MACE-MPA-0 (machine-learned potential) predicts that NbAlN2 (space group P-3m1) (+2.4% biaxial strain in the (0001) plane, other dimensions held) has a lowest optical phonon at the zone centre (negative if imaginary) of 130.2 cm⁻¹. DFT (PBE) gives Al2SbAs (space group R3m) (-2.4% biaxial strain in the (0001) plane) a lowest optical phonon at the zone centre (negative if imaginary) of 58.13 cm⁻¹. SevenNet-0 (machine-learned potential) predicts that CuSrLaTeO6 (space group F-43m) has a lowest optical phonon at the zone centre (negative if imaginary) of -214.3 cm⁻¹. PET-MAD-S 1.6 (machine-learned potential) predicts that ordered Mg0.5Zn0.5O (space group P-4m2, tetragonal) (+1% biaxial strain parallel to (001), zero out-of-plane strain) has a lowest optical phonon at the zone centre (negative if imaginary) of 191.5 cm⁻¹. MACE-MPA-0 (machine-learned potential) gives As2Sb2Se3Te3 (space group C2/m, monoclinic) a lowest optical phonon at the zone centre (negative if imaginary) of -104.7 cm⁻¹. MACE-MPA-0 (machine-learned potential) gives hcp Sc (space group P63/mmc) (at 1.5 GPa) a lowest optical phonon at the zone centre (negative if imaginary) of 141.6 cm⁻¹. DFT (PBEsol) predicts that a 2D slab of SSeW (+1% in-plane uniaxial strain perpendicular to the shortest lattice vector) has a lowest optical phonon at the zone centre (negative if imaginary) of 111.2 cm⁻¹. SevenNet-l3i5 (machine-learned potential) predicts that gold chromium oxide (AuCrO2) (space group R-3m, rhombohedral) (remark: not the ground state) has a lowest optical phonon at the zone centre (negative if imaginary) of 104.1 cm⁻¹. optB88-vdW predicts that ordered Cd0.5Zn0.5O (space group P-4m2, tetragonal) (cell parameters taken from MgZnO2) has a lowest optical phonon at the zone centre (negative if imaginary) of 62.38 cm⁻¹. CHGNet 0.3.0 (machine-learned potential) predicts that zirconium tungsten oxide (ZrWO5) (space group I4mm, tetragonal) has a lowest optical phonon at the zone centre (negative if imaginary) of -176.5 cm⁻¹. GFN1-xTB (tight binding) predicts that Ge3Si (space group P63mc) has a lowest optical phonon at the zone centre (negative if imaginary) of 44.59 cm⁻¹. GFN1-xTB (tight binding) predicts that tin germanide (SnGe11) (space group P3m1, trigonal) has a lowest optical phonon at the zone centre (negative if imaginary) of 27.32 cm⁻¹. EAM (force field) predicts that the Pt-Fe compound Pt3Fe (space group Pm-3m, cubic) (cell parameters taken from Co3Fe) has a lowest optical phonon at the zone centre (negative if imaginary) of 129.2 cm⁻¹. DFT (PBE) gives elpasolite CLLC (under an applied pressure of 3 GPa) a lowest optical phonon at the zone centre (negative if imaginary) of 19.78 cm⁻¹ and a mean electronic relative permittivity of 3.073. DFT (PBE) gives Ca2NH (space group P-3m1) (+3% shear strain between [11-20] and [1-100]) (remark: doubtful) a lowest optical phonon at the zone centre (negative if imaginary) of 140.8 cm⁻¹. DFT (PBE) gives ordered Na0.5Li0.5Cl (space group P4/mmm, tetragonal) ((001) plane strained biaxially by -3%) (remark: doubtful) a lowest optical phonon at the zone centre (negative if imaginary) of -87.96 cm⁻¹. DFT (PBEsol) gives NO4Sc (space group I41/amd, tetragonal) a lowest optical phonon at the zone centre (negative if imaginary) of 51.71 cm⁻¹, a mean electronic relative permittivity of 4.212, a long-wavelength refractive index (mean over directions) of 2.052 and a birefringence (extraordinary less ordinary index) of 0.295. DFT (PBE) gives wurtzite magnesium sulfide a lowest optical phonon at the zone centre (negative if imaginary) of 89.48 cm⁻¹, a mean electronic relative permittivity of 4.033, a long-wavelength refractive index (mean over directions) of 2.008 and a birefringence (extraordinary less ordinary index) of 0.025. Experiment gives MgS (Fm-3m) a refractive index of 2.271 (at 589 nm, 298 K). Experiment gives MgS (rock-salt, Fm-3m) an electronic permittivity of 5.11. DFT (PBE) gives B1 indium nitride (under uniaxial strain of +0.8% in the [001] direction) a lowest optical phonon at the zone centre (negative if imaginary) of 218.6 cm⁻¹. DFT-LDA predicts that AlAsGaSb (space group P3m1, trigonal) has a lowest optical phonon at the zone centre (negative if imaginary) of 47.47 cm⁻¹. DFT (PBEsol) predicts that ordered In0.5Al0.5N (space group R3m, rhombohedral) (under an applied pressure of 3 GPa) has a lowest optical phonon at the zone centre (negative if imaginary) of 136.8 cm⁻¹. DFT (PBE) gives lithium niobate (space group R3m, rhombohedral) a lowest optical phonon at the zone centre (negative if imaginary) of 153.4 cm⁻¹ and a mean electronic relative permittivity of 4.765. In the lab, LiNbO3 (R3c) shows an electronic permittivity of 4.5 (single crystal, at 1060 nm, square of refractive index at 1.06 um). PET-MAD-S 1.6 (machine-learned potential) predicts that zinc titanium iodide (ZnTiI6) (space group R-3, rhombohedral) has a lowest optical phonon at the zone centre (negative if imaginary) of -49.66 cm⁻¹. DFT (PBEsol) predicts that zinc gallium oxide (Zn4Ga2O7) (space group P63/mmc, hexagonal) has a lowest optical phonon at the zone centre (negative if imaginary) of 37.88 cm⁻¹. EAM (force field) predicts that L10 FeNi (space group P4/mmm, tetragonal) ((001) plane strained biaxially by -4.5%) has a lowest optical phonon at the zone centre (negative if imaginary) of 335.9 cm⁻¹. PET-OMat-S (machine-learned potential) predicts that As2B4PSb (space group P-42m, tetragonal) has a lowest optical phonon at the zone centre (negative if imaginary) of 160.7 cm⁻¹. SevenNet-0+D3(BJ) (machine-learned potential) predicts that magnesium tin oxide (Mg2Sn3O5) (space group R3m, rhombohedral) has a lowest optical phonon at the zone centre (negative if imaginary) of -30.73 cm⁻¹. r2SCAN meta-GGA predicts that tungsten triselenide (space group Pm-3m, cubic) has a lowest optical phonon at the zone centre (negative if imaginary) of -62.69 cm⁻¹. MEAM (force field) gives 4H-silicon carbide (space group P63mc, hexagonal) a lowest optical phonon at the zone centre (negative if imaginary) of 163.9 cm⁻¹. DFT (PBEsol) predicts that MgZnSe2 (space group R3m) (at 4.5 GPa) has a lowest optical phonon at the zone centre (negative if imaginary) of 41.56 cm⁻¹ and a mean electronic relative permittivity of 5.947. PET-OMAD-S (machine-learned potential) predicts that AsIMg2 (space group R3m, rhombohedral) ((0001) plane strained biaxially by +1.5%) has a lowest optical phonon at the zone centre (negative if imaginary) of 40.09 cm⁻¹. SevenNet-l3i5+D3(BJ) (machine-learned potential) predicts that scandium gallium aluminum sulfide (Sc2GaAlS6) (space group Cm, monoclinic) has a lowest optical phonon at the zone centre (negative if imaginary) of 61.17 cm⁻¹.